Simulation summary

crystal	symmetry	case	method	remark	result
PtCo₄Fe(101̄0)	P6/mmm	3.5 Å film	HSE06	doubtful: the cells may be in different spin or electronic states, so their differences needn't come from the stated change	net spin moment 2.0 μB per atom
SnAu₂S₂Te	Cmc2₁	-	r²SCAN	doubtful: it includes the strain energy of another functional's geometry	ΔEf -0.2 eV per atom
Rh₅Ti₄Sc	P4/mmm	-	LDA	-	electronic density of states near the Fermi level (within about 0.2 eV) 1.084 states/eV per atom
Cs₂TeO₂F₄	C2/m	-	HSE06	-	unit cell dimension a 11.08 Å; unit-cell edge length b 6.347 Å; lattice parameter c 5.217 Å; ρ_calc 4.547 g/cm³; ⟨dNN⟩ 2.174 Å; lattice parameter β (conventional cell) 93.38 degrees
cubic barium tin oxide	Pm3̄m	tungsten incorporated on the tin sublattice (W_Sn), 1 in 8	r²SCAN	-	unit cell dimension a 4.165 Å; average of the 6 shortest interatomic distances from the doping site 1.949 Å; relative variation of the volume per atom 2.510 %
CaCu4Zn2	-	(101) film, about 8 Å thick (on the ordered crystal's own axes), with Au for the outermost Cu	SCAN+rVV10	-	workfunction 4.9 eV
Rh₂LaSbAs	P4/nmm	-	PET-OMat-S (machine-learned potential)	-	ΔEf -0.9 eV per atom
Sr₄GeS₅	I4	neutral germanium vacancy defect (v_Ge), 40-atom cell, from the pure elements	revTPSS	doubtful: it includes the strain energy of another functional's geometry	defect formation enthalpy ΔHf 1.6 eV
RuWV₄	Cmmm	-	HSE06	-	calculated energy gap 0.0 eV
MoNa₃O₃F₃	R3	neutral fluorine vacancy defect (v_F), 30-atom cell	DSH	doubtful	calculated max. energy gap near EF 4.158 eV
V₂PtTe₆	C2/m	-	r2SCAN+D3(BJ)	-	electronic density of states near the Fermi level (within about 0.2 eV) 0.621 states/eV per atom; spin polarization around the Fermi energy 51.66 %; maximum spin magnetic moment on a single atom 1.838 μ_B
Ga₄In₃As₂Sb₅	P1	neutral arsenic vacancy defect (v_As) (next to 3 Ga and 1 In), 28-atom cell, from the pure elements	WC	doubtful: it includes the strain energy of another functional's geometry	defect formation enthalpy ΔHf 2.3 eV
Ca₅Ge₃H	I4/mcm	neutral hydrogen self-interstitial (Hᵢ), 36-atom cell	r²SCAN	-	electronic density of states near the Fermi level (within about 0.4 eV) 0.434 states/eV per atom
SnRu₂Zr	P4/mmm	-	r²SCAN	-	calculated highest occupied to lowest unoccupied eigenvalue gap 0.000 eV
scheelite-type LuVO4	I41/a	Pb substituting for V, 1 in 4	r²SCAN	-	unit cell dimension a 5.083 Å; lattice parameter c 10.98 Å; average of the 4 shortest interatomic distances from the doping site 2.046 Å; relative variation of the volume per atom 4.537 %
barium hydride chloride	P4/nmm	-	PET-OMat-S (machine-learned potential)	-	Voigt–Reuss–Hill shear modulus 17.11 GPa; polycrystalline Young's modulus (Hill) 43.52 GPa; elastic tensor component C11 57.62 GPa; elastic tensor component C12 19.13 GPa; elastic tensor component C13 22.41 GPa; elastic tensor component C33 44.12 GPa
rock salt indium monotelluride	-	arsenic incorporated on the indium sublattice (As_In), 1 in 27	rMS-RPBEl	-	electronic density of states near the Fermi level (within about 0.4 eV) 0.473 states/eV per atom
Yb₆O₆SeS₂	P3̄1m	-	HSE06	-	lowest photon energy hν with α ≥ 10 μm⁻¹ 5.538 eV; spectral reflectance at 589 nm 13.80 %; refractive index at 589 nm 2.182; optical constant k at λ = 589 nm 0.000; refractive index at 193 nm 2.748; optical constant k at λ = 193 nm 0.770
Co₅Nb	Cmmm	-	PBEsol	-	aggregate compressional wave velocity VP 6.357 km s⁻¹; transverse sound velocity vt of the polycrystalline aggregate 3.417 km s⁻¹; Debye temperature derived from elastic moduli 506.7 K
Be3Zn3SiGe5As12	C2	-	r²SCAN	-	orientationally averaged effective hole mass (harmonic average) 0.186 m_0; energy relative to the composition-weighted average of BeZnSi₂As₄ and BeZnGe₂As₄ in their C2 forms 1.040 meV per atom
Ga₃BN₃P(112̄0)	P3m1	6.4 Å film	r2SCAN+rVV10	-	EA 3.9 eV
Hf2Ta3V2C7	R3m	P substituting for C (site 3 of 7), 14.3% P	r²SCAN	-	unit cell dimension a 3.168 Å; lattice parameter c 55.84 Å; average of the 6 shortest interatomic distances from the doping site 2.536 Å; relative variation of the volume per atom 6.309 %
CoLa₂Si	R3m	-	r²SCAN	-	ΔEf -0.4 eV per atom
KAsS₃	P2₁	neutral antisite sulfur on the arsenic sublattice (S_As), 30-atom cell	HSE06	doubtful	calculated max. energy gap near EF 1.233 eV